| compound | space group | functional | result | experimental value |
|---|---|---|---|---|
| TiNF (titanium nitride fluoride) | R-3m | r2SCAN+D4 | density 4.29 g/cc; energy above the lowest-energy combination of other phases 144 meV/atom | - |
| Ba2Pa2O7 | Fd-3m | DFT-r2SCAN | density 7.22 g/cc; energy above the lowest-energy combination of other phases 48 meV/atom; cohesive energy of the solid 6.98 eV/atom | - |
| Pb2CrO5 | C2/m | DFT-r2SCAN | density 6.98 g/cc; energy above the lowest-energy combination of other phases -30 meV/atom; cohesive energy of the solid 4.59 eV/atom | density = 7.01 g/cm³ (phoenicochroite) |
| CaB4O7 (calcium tetraborate) | Pmn21 | DFT-r2SCAN | density 3.35 g/cc; energy above the lowest-energy combination of other phases 2 meV/atom; cohesive energy of the solid 6.69 eV/atom | - |
| Ba2Pd6Cd | R-3m | DFT-r2SCAN | density 9.14 g/cc; energy above the lowest-energy combination of other phases 5 meV/atom; cohesive energy of the solid 3.86 eV/atom; density of states at the Fermi level 0.31 per eV per atom | - |
| CaPdAs | Pnma | DFT-r2SCAN | density 6.23 g/cc; energy above the lowest-energy combination of other phases 13 meV/atom; cohesive energy of the solid 4.06 eV/atom; density of states at the Fermi level 0.46 per eV per atom | - |
| Ni2Si | P-62m | DFT-r2SCAN | density 7.51 g/cc; energy above the lowest-energy combination of other phases -42 meV/atom; cohesive energy of the solid 5.18 eV/atom; density of states at the Fermi level 0.30 per eV per atom | Ni2Si (Pnma): density = 7.44 g/cm³ |
| defect chalcopyrite CdAl2S4 | I-4 | DFT-PBEsol | density 3.16 g/cc | density = 3.06 g/cm³ (thiogallate) |
| HfCl2F2 | I4/mmm | r2SCAN+rVV10 | density 4.01 g/cc; energy above the lowest-energy combination of other phases 97 meV/atom; cohesive energy of the solid 5.26 eV/atom | - |
| SrPtP | P213 | DFT-r2SCAN | density 7.97 g/cc; cohesive energy of the solid 4.88 eV/atom; density of states at the Fermi level 0.226 per eV per atom | - |
| TaWSi4 | P6222 | DFT-r2SCAN | density 9.53 g/cc; energy above the lowest-energy combination of other phases 40 meV/atom; cohesive energy of the solid 6.11 eV/atom; density of states at the Fermi level 0.20 per eV per atom | - |
| rock-salt lithium fluoride | - | DFT-r2SCAN | density 2.71 g/cc; energy above the lowest-energy combination of other phases -764 meV/atom; cohesive energy of the solid 4.40 eV/atom | density = 2.64 g/cm³ (cubic, 298 K), cohesive energy = 4.26 eV per atom (NaCl structure) |
| Li2GeTeO6 | R3 | DFT-r2SCAN | density 5.50 g/cc; cohesive energy of the solid 4.32 eV/atom | - |
| Ba2Rh5B4 | Fmmm | DFT-r2SCAN | density 8.35 g/cc; energy above the lowest-energy combination of other phases 6 meV/atom; cohesive energy of the solid 5.63 eV/atom; density of states at the Fermi level 0.44 per eV per atom | - |
| KNa(N3)2 | C2/m | r2SCAN+rVV10 | density 1.91 g/cc; energy above the lowest-energy combination of other phases 35 meV/atom; cohesive energy of the solid 4.03 eV/atom | - |
| PrRh6Ge4 | P-6m2 | DFT-r2SCAN | density 10.12 g/cc; energy above the lowest-energy combination of other phases -40 meV/atom; density of states at the Fermi level 0.35 per eV per atom | - |